DFT results

Ca2TiRh4As3 (calcium titanium rhodium arsenide) [P-4m2], Sb_As center (4-fold site), 1 out of 9
functional: r2SCAN meta-GGA
a: 4.072 angstrom
c: 10.82 angstrom
average bond length at the dopant site (4 nearest neighbors): 2.616 angstrom
relative change in mean atomic volume: 1.546 %

SnHfSe3 (tin hafnium selenide) [P21/m]
functional: r2SCAN+rVV10
a: 7.395 angstrom
unit-cell parameter b: 3.831 angstrom
c: 9.480 angstrom
mass density: 6.610 g/cm³
mean nearest-neighbour distance: 2.676 angstrom
conventional-cell β: 92.19 °

GaAl6NP6 [Cm], Mg_Al center (site 2 of 6), 1 out of 18
functional: r2SCAN meta-GGA
a: 16.38 angstrom
unit-cell parameter b: 3.725 angstrom
c: 9.286 angstrom
average bond length at the dopant site (4 nearest neighbors): 2.475 angstrom
relative change in mean atomic volume: 0.526 %

ZrO2 [P42/nmc], Pd substituting for Zr, 1 in 16
functional: HSE06 hybrid DFT
a: 3.593 angstrom
c: 5.231 angstrom
average bond length at the dopant site (4 nearest neighbors): 1.994 angstrom
relative change in mean atomic volume: 0.809 %